Simulation summary

compound; symmetry; theory; remark; magnetic moment per atom [μB/atom]
Ag₂HfTiO₂(AsO₄)₂; Pna2₁, orthorhombic; r2SCAN+rVV10; -; 0.00
ScSnSe3; R-3; r2SCAN+rVV10; -; 0.00
YIn₂N₃; Cmc2₁, orthorhombic; r2SCAN; -; 0.00
Cr₄CN₃; P6̄m2, hexagonal; r2SCAN; the magnetic order is undecided; 0.02
CuGaGeSiAs₄; I4̄, tetragonal; r2SCAN; -; 0.00
Li₂Ag₄PbBr₈; P3̄m1, trigonal; r2SCAN+rVV10; -; 0.00
TiSBr; Pmmn, orthorhombic; r2SCAN+rVV10; -; 0.00
MnPd2; Pnma; r2SCAN; -; 0.00
ZnSi2S; R3m; HSE06; -; 0.00
Mn3VS4; Pm-3m; r2SCAN+rVV10; -; 0.00
Mg₆B₂N; P6̄m2, hexagonal; r2SCAN; -; 0.00
CsSnTeF; P4mm, tetragonal; r2SCAN+rVV10; -; 0.00